DFT results

Crystal; Case; Theory; Remark; Relative energy of substitutional Pd, referenced to the most stable Pd state there [eV]; Energy difference between the substitutional Pd–vacancy pair on Ru sites and the most stable state of Pd there [eV]
Pd diffusion along the coincidence interface of Ru(0001) with Ti-terminated TiN(111); matched at 16:13 surface cells, rotated by 13.9°, TiN strained by 0.3% and 0.3%; DFT (PBEsol); "the same calculation in r2SCAN missed its lab check; an idealized interface"; 0.00; 1.67